First-principles data

Within r²SCAN with half a core hole, an O atom (neighbours Zn at 1.91 Å (which has 4 O), Zn at 1.96 Å (5 O), Zn at 1.99 Å (5 O), Zn at 2.07 Å (4 O)) in amorphous InGaZnO4 (defect-free, quenched sample 6, 1 eV broadening, energy scale calibrated to ZnO's measured peak) (remark: not checked against measurements; a learned potential made the glass) is found to have a peak cross-section of the O K-edge absorption (1st of 3 peaks) of 1.26 Mb, a peak cross-section of the O K-edge absorption (2nd of 3 peaks) of 0.70 Mb and a peak cross-section of the O K-edge absorption (3rd of 3 peaks) of 0.72 Mb.
An O atom (neighbours Ga at 1.82 Å (which has 4 O), In at 2.03 Å (5 O), Zn at 2.16 Å (5 O)) in amorphous 1:3:6 indium-gallium-zinc oxide (defect-free, quenched sample 1, 1 eV broadening, energy scale calibrated to ZnO's measured peak) was studied in r²SCAN with a full core hole (remark: not checked against measurements; a learned potential made the glass), where its peak cross-section of the O K-edge absorption (1st of 3 peaks) equals 0.91 Mb, its peak cross-section of the O K-edge absorption (2nd of 3 peaks) equals 0.61 Mb and its peak cross-section of the O K-edge absorption (3rd of 3 peaks) equals 0.45 Mb.
An O atom (neighbours Ga at 1.83 Å (which has 4 O), Ga at 1.83 Å (5 O), Zn at 1.89 Å (4 O)) in amorphous 1:3:2 indium-gallium-zinc oxide (defect-free, quenched sample 4, 1 eV broadening, energy scale calibrated to ZnO's measured peak) was studied in LAK with a full core hole on r²SCAN geometries (remark: not checked against measurements; a learned potential made the glass), where its peak cross-section of the O K-edge absorption (1st of 2 peaks) equals 1.38 Mb and its peak cross-section of the O K-edge absorption (2nd of 2 peaks) equals 0.66 Mb.
Within r²SCAN with half a core hole, an O atom (of a hydroxyl; neighbours Zn at 1.94 Å (which has 4 O), Zn at 2.11 Å (4 O), In at 2.30 Å (6 O); H at 0.975 Å; 0.98 Å from the defect) at interstitial H (charge +1; as a hydroxyl; nearest metals Zn at 2.3 Å, Zn at 2.5 Å, Zn at 2.5 Å, In at 2.6 Å and In at 2.7 Å) in amorphous 3:1:2 indium-gallium-zinc oxide (1 eV broadening, energy scale calibrated to ZnO's measured peak) (remark: not checked against measurements; a learned potential made the glass) is found to have a peak cross-section of the O K-edge absorption (1st of 3 peaks) of 0.91 Mb, a peak cross-section of the O K-edge absorption (2nd of 3 peaks) of 1.30 Mb and a peak cross-section of the O K-edge absorption (3rd of 3 peaks) of 1.39 Mb.
Within LAK with a full core hole on r²SCAN geometries, an O atom (neighbours Ga at 1.89 Å (which has 5 O), In at 2.13 Å (5 O), In at 2.14 Å (6 O)) in amorphous In-Ga oxide (In:Ga = 1:1) (defect-free, quenched sample 4, 1 eV broadening, energy scale calibrated to ZnO's measured peak) (remark: not checked against measurements; a learned potential made the glass) is found to have a peak cross-section of the O K-edge absorption (1st of 3 peaks) of 1.01 Mb, a peak cross-section of the O K-edge absorption (2nd of 3 peaks) of 0.71 Mb and a peak cross-section of the O K-edge absorption (3rd of 3 peaks) of 0.57 Mb.
Within LAK with a full core hole on r²SCAN geometries, an O atom (neighbours Zn at 1.89 Å (which has 4 O), Zn at 1.94 Å (4 O), Zn at 1.98 Å (4 O), Zn at 2.08 Å (4 O)) in amorphous In-Zn oxide (In:Zn = 1:3) (defect-free, quenched sample 2, 1 eV broadening, energy scale calibrated to ZnO's measured peak) (remark: not checked against measurements; a learned potential made the glass) is found to have a peak cross-section of the O K-edge absorption (1st of 3 peaks) of 1.13 Mb, a peak cross-section of the O K-edge absorption (2nd of 3 peaks) of 0.96 Mb and a peak cross-section of the O K-edge absorption (3rd of 3 peaks) of 0.47 Mb.
Within r²SCAN with half a core hole, the mean spectrum of 32 random O atoms in amorphous 2:1:2 indium-gallium-zinc oxide (defect-free, 1 eV broadening, energy scale calibrated to ZnO's measured peak) (remark: not checked against measurements; a learned potential made the glass) is found to have a peak cross-section of the O K-edge absorption (1st of 2 peaks) of 0.94 Mb and a peak cross-section of the O K-edge absorption (2nd of 2 peaks) of 0.94 Mb.
An O atom (neighbours Ga at 1.90 Å (which has 5 O), Ga at 1.93 Å (5 O), Ga at 2.00 Å (5 O)) in non-crystalline Ga$_{2}$O$_{3}$ (defect-free, quenched sample 1, 1 eV broadening, energy scale calibrated to ZnO's measured peak) was studied in r²SCAN with a full core hole (remark: not checked against measurements; a learned potential made the glass), where its peak cross-section of the O K-edge absorption (1st of 4 peaks) equals 1.30 Mb, its peak cross-section of the O K-edge absorption (2nd of 4 peaks) equals 0.88 Mb, its peak cross-section of the O K-edge absorption (3rd of 4 peaks) equals 0.49 Mb and its peak cross-section of the O K-edge absorption (4th of 4 peaks) equals 0.44 Mb.
Within LAK with a full core hole on r²SCAN geometries, an O atom (neighbours In at 2.06 Å (which has 5 O), In at 2.08 Å (6 O), In at 2.13 Å (5 O)) in amorphous In-Ga-Zn oxide (In:Ga:Zn = 10:1:1) (defect-free, quenched sample 1, 1 eV broadening, energy scale calibrated to ZnO's measured peak) (remark: not checked against measurements; a learned potential made the glass) is found to have a peak cross-section of the O K-edge absorption (1st of 3 peaks) of 1.13 Mb, a peak cross-section of the O K-edge absorption (2nd of 3 peaks) of 0.70 Mb and a peak cross-section of the O K-edge absorption (3rd of 3 peaks) of 0.49 Mb.
An O atom (neighbours Zn at 1.98 Å (which has 4 O), In at 2.12 Å (5 O), In at 2.17 Å (5 O), In at 2.26 Å (6 O)) in amorphous 5:1:3 indium-gallium-zinc oxide (defect-free, quenched sample 4, 1 eV broadening, energy scale calibrated to ZnO's measured peak) was studied in r²SCAN with a full core hole (remark: not checked against measurements; a learned potential made the glass), where its peak cross-section of the O K-edge absorption (1st of 3 peaks) equals 1.14 Mb, its peak cross-section of the O K-edge absorption (2nd of 3 peaks) equals 0.64 Mb and its peak cross-section of the O K-edge absorption (3rd of 3 peaks) equals 0.66 Mb.
Within LAK with a full core hole on r²SCAN geometries, an O atom (neighbours Zn at 1.97 Å (which has 4 O), In at 2.13 Å (5 O), In at 2.19 Å (5 O), In at 2.22 Å (5 O)) in amorphous 2:1:1 indium-gallium-zinc oxide (defect-free, quenched sample 1, 1 eV broadening, energy scale calibrated to ZnO's measured peak) (remark: not checked against measurements; a learned potential made the glass) is found to have a peak cross-section of the O K-edge absorption (1st of 2 peaks) of 1.14 Mb and a peak cross-section of the O K-edge absorption (2nd of 2 peaks) of 0.93 Mb.
An O atom (neighbours In at 2.09 Å (which has 5 O), In at 2.19 Å (6 O), In at 2.37 Å (6 O), In at 2.45 Å (6 O)) in amorphous 5:1:6 indium-gallium-zinc oxide (defect-free, quenched sample 3, 1 eV broadening, energy scale calibrated to ZnO's measured peak) was studied in r²SCAN with half a core hole (remark: not checked against measurements; a learned potential made the glass), where its peak cross-section of the O K-edge absorption (1st of 4 peaks) equals 1.10 Mb, its peak cross-section of the O K-edge absorption (2nd of 4 peaks) equals 0.73 Mb, its peak cross-section of the O K-edge absorption (3rd of 4 peaks) equals 0.99 Mb and its peak cross-section of the O K-edge absorption (4th of 4 peaks) equals 0.86 Mb.
An O atom (neighbours Zn at 1.90 Å (which has 4 O), Zn at 1.95 Å (4 O), Zn at 2.03 Å (4 O), Zn at 2.07 Å (4 O)) in amorphous 1:1:4 indium-gallium-zinc oxide (defect-free, quenched sample 2, 1 eV broadening, energy scale calibrated to ZnO's measured peak) was studied in r²SCAN with half a core hole (remark: not checked against measurements; a learned potential made the glass), where its peak cross-section of the O K-edge absorption (1st of 4 peaks) equals 1.01 Mb, its peak cross-section of the O K-edge absorption (2nd of 4 peaks) equals 1.04 Mb, its peak cross-section of the O K-edge absorption (3rd of 4 peaks) equals 0.64 Mb and its peak cross-section of the O K-edge absorption (4th of 4 peaks) equals 0.69 Mb.
An O atom (neighbours Zn at 1.94 Å (which has 4 O), In at 2.05 Å (5 O), In at 2.16 Å (5 O)) in amorphous In-Ga-Zn oxide (In:Ga:Zn = 4:2:3) (defect-free, quenched sample 1, 1 eV broadening, energy scale calibrated to ZnO's measured peak) was studied in r²SCAN with a full core hole (remark: not checked against measurements; a learned potential made the glass), where its peak cross-section of the O K-edge absorption (1st of 3 peaks) equals 0.98 Mb, its peak cross-section of the O K-edge absorption (2nd of 3 peaks) equals 0.88 Mb and its peak cross-section of the O K-edge absorption (3rd of 3 peaks) equals 0.72 Mb.